YScCu2 intermetallic [P4/mmm] was studied in r2SCAN, where its enthalpy of formation equals -0.25 eV/atom.

Within SG4, Rb2I2Br3Cl [R3m] is found to have an enthalpy of formation of -1.04 eV/atom.

Within r2SCAN+D4+SOC, Ga5N4Sb [Cm] (remark: doubtful: it includes the strain energy of another functional's geometry) is found to have an enthalpy of formation of -0.28 eV/atom.

Within r2SCAN+D4+SOC, Rb2SeBr4I2 [C2/m] is found to have an enthalpy of formation of -1.14 eV/atom.

scandium hafnium bismuth antimonide (Sc2Hf2BiSb) [I4mm] was studied in HSE06, where its enthalpy of formation equals -0.61 eV/atom.

Within LDA, TiSi4C5 [I-4] (remark: doubtful: it includes the strain energy of another functional's geometry) is found to have an enthalpy of formation of -0.17 eV/atom.

beryllium cadmium telluride (BeCd5Te6) [R3] was studied in MACE-MPA-0+D3(BJ) (machine-learned potential), where its enthalpy of formation equals -0.32 eV/atom.

Cs2ZnGeCl6 [Fm-3m] was studied in r2SCAN+SOC (remark: doubtful: the cell's symmetry or starting geometry may have kept it from a lower structure), where its enthalpy of formation equals -1.62 eV/atom.

indium gallium iodide (InGaI6) [C2] was studied in optB86b-vdW (remark: doubtful: it includes the strain energy of another functional's geometry), where its enthalpy of formation equals -0.79 eV/atom.

Within SG4, sodium aluminum iodide (NaAlI4) [I-4] (remark: doubtful: it relaxed to a cell whose proportions differ from the given one's by over 8%) is found to have an enthalpy of formation of -0.96 eV/atom.

Within MS1, HfZn3Ga3 [R-3m] (remark: doubtful: it includes the strain energy of another functional's geometry) is found to have an enthalpy of formation of -0.20 eV/atom.

Sc3PtGa3Si2 [P-62m] was studied in PBEsol, where its enthalpy of formation equals -0.84 eV/atom.